DFT results

- Hf$_{5}$In$_{3}$ (Cmmm): r2SCAN-L density of states within about 0.2 eV of the Fermi energy 0.695 states/eV per atom
- ordered Cs$_{0.4}$Na$_{0.6}$Br (C2/m): r2SCAN meta-GGA (remark: doubtful) direction-averaged hole mass m$_{h}$ (harmonic mean) 1.576 m_0
- Mo$_{5}$Ti$_{3}$ (Pbam): EAM (force field) Debye temperature from elastic wave velocities 399.6 K
- O$_{4}$Sr$_{3}$Zn (Amm2), with the lattice vectors of Ba$_{3}$ZnO$_{4}$: DFT-LDA calculated bandgap energy 1.48 eV
- N$_{5}$VW$_{3}$ (Cm): DFT (PBEsol) calculated bandgap energy 0.00 eV
- Al$_{2}$LuMg$_{3}$N$_{3}$O$_{3}$ (C2/m): HISS calculated lowest direct bandgap 4.955 eV, direction-averaged hole mass m$_{h}$ (harmonic mean) 0.453 m_0
- Mg$_{5}$Zr$_{3}$ (I4/mmm): MACE-MPA-0 (machine-learned potential) average volume per atom 22.4 Å³/atom
- MgNa$_{2}$Se$_{4}$Sn (I$\bar{4}$), with the lattice vectors of MgAg$_{2}$SnSe$_{4}$: r2SCAN meta-GGA calculated bandgap energy 2.56 eV